A surface O atom (bonded to Si, and to Hf of the adsorbate; 0.2 Å above the adsorbate-free surface's top heavy atom) beside the adsorbed product of the step O-Hf(MeCp)2(OMe)* + H2S → O-Hf(MeCp)2(SH)* + MeOH (earlier: Hf(MeCp)2Me(OMe) binds at O-H and loses Me as CH4) on OH-terminated α-cristobalite SiO2(101) bearing 4.9 single Si–OH groups per square nanometer (0.61 nm⁻² coverage) was studied in r²SCAN+rVV10 (remark: the product may have lower forms), where its bond length O-Si equals 1.60 Å and its bond length O-Hf (to the adsorbate) equals 1.99 Å.